DFT results

When In2Sn2BiSb in P-4m2 is calculated with WC (remark: doubtful: it includes the strain energy of another functional's geometry), the energy of mixing from InSnBi and InSnSb in the F-43m structure is -0.905 meV/atom.
When Bi<sub>3</sub>Sn<sub>4</sub>In<sub>4</sub>Sb in P-43m is calculated with HSE06 hybrid DFT (remark: doubtful: it includes the strain energy of another functional's geometry), the energy of mixing from InSnBi and InSnSb in the F-43m structure is -0.634 meV/atom.
We ran rMS-RPBEl on In4Sn4BiSb3 in P-43m (remark: doubtful: the cell and its end members may not have kept one structure) and found that its energy of mixing from InSnBi and InSnSb in the F-43m structure is 0.064 meV/atom.